Simulation summary

NH4At (Imm2), (001) biaxial strain, ε = -1% / DFT (PBEsol) / lowest zone-center optical phonon frequency (negative if imaginary) -80.61 1/cm / mean electronic dielectric constant ε_∞ 3.305 / long-wavelength refractive index n_∞ averaged over polarisation directions 1.818